[In(C₄H₄O₆)(H₂O)₄]⁺ cation in water, octahedral, singlet, ligand bound by 1 alcohol O and 1 carboxyl O, protonated at alcohol O and carboxyl O; ligand, in any protonation state: L-tartrate
functional: ωB97M-V/SMD//B3LYP-D4 with no outer waters
Wiberg bond order from In to the ligand's alcohol O: 0.45
WBI(In–O_carboxyl): 0.38
WBI_min(In–OH2): 0.29
max. WBI(In–OH2): 0.32